crystal	space group	system	theory	result
CrLiS2	C2/m	-1.6% biaxial strain in the (001) plane	MACE-MPA-0 (machine-learned potential)	ΔE vs. the undeformed cell 4.627 meV per atom; mean in-plane stress (negative in compression) -2.908 GPa
PtPdGeSi	Pmn21	-1% uniaxial strain along [001]	PET-OMat-S (machine-learned potential)	ΔE vs. the undeformed cell 0.695 meV per atom; uniaxial stress (+ tensile, − compressive) -1.355 GPa
cobalt (Co)	Fm-3m	+1.5% uniaxial strain along [111]	MEAM (force field)	ΔE vs. the undeformed cell 2.108 meV per atom; uniaxial stress (+ tensile, − compressive) 4.059 GPa
AlInO4Zn	Imma	+2.25% shear strain between [100] and [001]	PET-OMAD-S (machine-learned potential)	ΔE vs. the undeformed cell 1.792 meV per atom; shear stress τ 2.280 GPa
ordered Mg0.25Zn0.75O	I-42m	-1.5% biaxial strain in the (001) plane	SevenNet-l3i5 (machine-learned potential)	ΔE vs. the undeformed cell 1.731 meV per atom; mean in-plane stress (negative in compression) -1.523 GPa
InAlN2	Cm	+1.2% biaxial strain in the (100) plane	PET-OMAD-S (machine-learned potential)	ΔE vs. the undeformed cell 3.662 meV per atom; mean in-plane stress (negative in compression) 3.751 GPa
ordered W0.5Mo0.5Te2	P-6m2	-3% biaxial strain in the (0001) plane	DFT (LDA)	ΔE vs. the undeformed cell 26.11 meV per atom; mean in-plane stress (negative in compression) -6.084 GPa
ordered ZnS0.1Se0.8Te0.1	Cm	-1% biaxial strain in the (001) plane	DFT-PBEsol	ΔE vs. the undeformed cell 1.888 meV per atom; mean in-plane stress (negative in compression) -1.220 GPa
Sb2SeTe2	-	isolated sheet, +1.5% uniaxial strain along a shortest lattice vector, other dimensions held	DFT-PBEsol	ΔE vs. the undeformed cell 1.261 meV per atom; uniaxial stress (tension positive) 0.928 N/m
AlCuSe4Si	I-4	+3% biaxial strain in the (001) plane, other dimensions held	DFT (LDA)	ΔE vs. the undeformed cell 13.38 meV per atom; mean in-plane stress (negative in compression) 2.993 GPa
N2TaV	P-6	+1.5% uniaxial strain along [0001]	SevenNet-0 (machine-learned potential)	ΔE vs. the undeformed cell 2.343 meV per atom; uniaxial stress (+ tensile, − compressive) 4.656 GPa
ordered Hf0.5Zr0.5SSe	-	isolated sheet, -1% biaxial strain in its plane	PET-OMat-S+D3(BJ) (machine-learned potential)	ΔE vs. the undeformed cell 2.160 meV per atom; average in-plane stress (tensile positive) -0.896 N/m